Calculated properties

At the HSE06 level, LaBiV₂O₈ in I4̄m2 (remark: doubtful: it includes the strain energy of another functional's geometry) shows a ΔE_mix vs. I41/amd BiVO₄ and I41/amd LaVO₄ of 5.450 meV atom⁻¹.